Computed values

gamma2-Mn5Al8 (space group R3m, no. 160) by r2SCAN+rVV10 → D(E) averaged from about 0.4 eV below to about 0.4 eV above EF 0.476 states/eV per atom, spin polarisation in the vicinity of the Fermi level -23.82 %, largest on-site spin moment 3.364 Bohr magnetons
Nb8Pd (space group I4/mmm), neutral Pd-on-Nb antisite (8-fold site), 27-atom cell by r2SCAN meta-GGA → D(E) averaged from about 0.4 eV below to about 0.4 eV above EF 0.935 states/eV per atom
BaPt4B4 (space group I4/m), Ga substituting for B, 1 in 12 by DFT-LDA → D(E) averaged from about 0.4 eV below to about 0.4 eV above EF 0.267 states/eV per atom
Pd-In compound Pd5In (space group R32, no. 155), neutral interstitial B atom (B_i), 24-atom simulation cell by HISS → D(E) averaged from about 0.4 eV below to about 0.4 eV above EF 0.315 states/eV per atom
Heusler LiIrGa2 by r2SCAN meta-GGA → D(E) averaged from about 0.4 eV below to about 0.4 eV above EF 0.389 states/eV per atom
Sn4Si3Ge5 (space group Cm, no. 8), Ga substituting for Sn (GaSn) (site 2 of 4), 25% Ga substitution by DFT (PBEsol) → D(E) averaged from about 0.4 eV below to about 0.4 eV above EF 0.195 states/eV per atom
La-Pd-Sn compound La2Pd6Sn (space group P-3, no. 147), neutral Pd self-interstitial (Pd_i), 27-atom simulation cell by DFT (PBEsol) (remark: doubtful: the average over energy may be far from the value at the Fermi level itself, and can even change the other way) → D(E) averaged from about 0.4 eV below to about 0.4 eV above EF 0.469 states/eV per atom
calcium yttrium selenide (Ca6YSe8) (space group Fm-3m, no. 225), neutral Se vacancy (VSe) (6-fold site), 30-atom simulation cell by DFT (PBEsol) → D(E) averaged from about 0.4 eV below to about 0.4 eV above EF 0.028 states/eV per atom